Calculated properties

| formula | system | theory | remark | mean nearest-neighbor distance of Be [Å] | displacement of Be from the lattice site [Å] | mean nearest-neighbor distance of the replaced atom in the undoped host [Å] |
|---|---|---|---|---|---|---|
| Be-doped InAs (F-43m, 6.6×10²⁰ cm⁻³, 3.7% of In sites substituted) | periodic supercell, dopant charge state q = 0, undoped r2SCAN+rVV10 cell parameters, site point group -43m | DFT-r2SCAN | not checked against measurements | 2.351 | 0.00 | 2.634 |